DFT results

Q: What does r2SCAN meta-GGA give for orthorhombic LaRhB (space group Pbam)?
A: The net magnetic moment is 0.0 μB per atom.

Task: estimate the r2SCAN+U result for tetragonal CrGeMoO6 (space group P-421m).
Answer: largest atomic moment 2.38 μB, magnetisation 0.00 T and lead of parallel spins over the best other order -1 meV per magnetic atom